AgBi4Cu3O4S4 (space group P-42m)
functional: r²SCAN+rVV10
modulus of rigidity (G): 31 GPa
Young modulus: 84 GPa